DFT results

gaseous AlH2(NH2) by PBE0-D3(BJ) -> electric dipole moment 1.14 D, orbital energy of the HOMO -7.62 eV, calculated energy difference between the LUMO and the HOMO 6.84 eV, zero point energy 101.8 kJ mol⁻¹, S°(298 K) 252 J/(mol K), harmonic frequency of the strongest IR band 1934 cm-1
acetic acid adsorbed on Si(110), with one H on each top Si atom, coverage 0.80 per nm², intact by r²SCAN+rVV10 (remark: at best metastable, as a reacted form is lower in r2SCAN+rVV10) -> Bader charge on the adsorbate (net, positive for electron loss) -0.02 e, adsorbate-induced shift of the vacuum level -0.16 eV
atomic F adsorbed on θ-TaN(0001), with a full layer of NH in the places of the next N, coverage 1.12 per nm² by r²SCAN+rVV10 (remark: an idealized termination; at best metastable, as a reacted form is lower in r2SCAN+rVV10; a bond of the surface opens) -> shortest F(adsorbate)-Ta(surface) bond length 1.92 Å
MFM capacitor at V = 0 (film: Pca21 HfO2 (001), both electrodes: Ag (111)), 8 cation planes thick, fcc Ag strained to fit the film, abrupt single-domain model, polarization counted from cubic fluorite by r²SCAN+rVV10 (remark: not checked against measurements) -> principal strain ε_min of the electrode constrained to the film lattice (negative if compressive) 4.1 %, highest eigenvalue of the in-plane strain tensor of the electrode matched to the film (tension positive) 4.4 %